Calculated properties

Q: What does RPBE give for WMo3Ir2Pt2 (Pmm2) (+2.4% uniaxial strain along [010])?
A: The calculated band gap is 0.00 eV.

Task: estimate the MACE-MPA-0 (machine-learned potential) result for orthorhombic AuInSSe (No. 24).
Answer: volume 26.5 Å³/atom

Q: What does DFT-LDA give for orthorhombic copper cobalt tin sulphide (No. 42) (+3% axial strain in the [010] direction)?
A: The largest spin moment on one atom is 1.721 μB.

Q: What does PBE+D3(BJ) give for triclinic divanadium pentoxide (No. 2) (+3% (100) biaxial strain, out-of-plane dimension fixed) (remark: doubtful)?
A: The electron effective mass is 3.26 m_e.

Q: What does DFT (PBE) give for matlockite-type BaFCl (P4/nmm) (at 3 GPa)?
A: The electron effective mass is 0.56 m_e.

Task: estimate the WC result for goethite (FeHO2) (ε_biax = +2% in the (010) plane).
Answer: calculated band gap 0.36 eV

Task: estimate the GFN1-xTB (tight binding) result for orthorhombic Al4AsP2Sb (No. 25) (-3% (010) biaxial strain, out-of-plane dimension fixed) (remark: without LO-TO splitting).
Answer: highest zone-center phonon 457 cm-1

Task: estimate the HSEsol result for rhombohedral GaO3Sc (No. 155) (P = 16 GPa).
Answer: calculated smallest direct gap 5.875 eV